{"formula": "SrGeNb2O8", "sg": "C2/m", "case": "-3% biaxial strain in the (001) plane", "xc": "rev-vdW-DF2", "average volume per atom [Å³ per atom]": 14.5}
{"formula": "Sn3S5Se", "sg": "P31m", "case": "(0001) in-plane biaxial strain of -0.75%", "xc": "PET-OMAD-S+D3(BJ) (machine-learned potential)", "remark": "without LO-TO splitting", "highest optical phonon frequency at Γ [cm-1]": 331}
{"formula": "ZrV4W", "sg": "F-43m", "case": "under 3 GPa pressure", "xc": "r2SCAN+rVV10", "density of states within about 0.2 eV of the Fermi energy [states/eV per atom]": 1.395}
{"formula": "AgLa2", "sg": "P4/mmm", "xc": "DFT-HSE06", "compression modulus [GPa]": 35}
{"formula": "Y2O2Se", "sg": "P-3m1", "case": "+1.2% biaxial strain in the (0001) plane", "xc": "DFT (LDA)", "average volume per atom [Å³ per atom]": 16.7}
{"formula": "Co4GeSi", "sg": "P4/mmm", "xc": "MS0", "density of states within about 0.2 eV of the Fermi energy [states/eV per atom]": 0.608, "spin polarization around the Fermi energy [%]": -55.61, "maximum site-projected spin moment [μB]": 0.797}
{"formula": "MgIn3O", "sg": "Pm-3m", "xc": "DFT-PBEsol", "min. optical phonon freq. at Γ (imag. as negative) [cm-1]": -104.1}
{"formula": "Hg3SbS4", "sg": "P-43m", "xc": "optB88-vdW", "remark": "without LO-TO splitting", "highest optical phonon frequency at Γ [cm-1]": 208}
{"formula": "LaPdSi", "sg": "I41md", "case": "+1.5% uniaxial strain along [110]", "xc": "DFT-r2SCAN", "mean strain normal to the load axis [%]": -0.489}
{"formula": "Nb4RuAlC2", "sg": "P-6m2", "xc": "DFT-PBEsol", "C33 [GPa]": 374.8, "C44 [GPa]": 101.7, "ν_H": 0.288, "polycrystalline longitudinal sound velocity [km/s]": 6.813, "polycrystalline shear wave velocity [km/s]": 3.718, "elastic Debye temperature θ_D [K]": 513.0}
{"formula": "Ba2TiMnO6", "sg": "Fm-3m", "case": "at the lattice parameters of Ba2ZrMnO6", "xc": "r2SCAN+rVV10", "magnetic moment [Bohr magnetons per atom]": 0.30}
{"formula": "HgIn2SeTe3", "sg": "P1", "xc": "DFT-HSE06", "crystal density [g/cc]": 6.108, "avg. NN distance r_NN [Å]": 2.716, "cell parameter a [Å]": 6.266, "unit-cell parameter b [Å]": 6.277, "c [Å]": 7.558, "mean bond length between the In site and its 4 nearest neighbours [Å]": 2.762}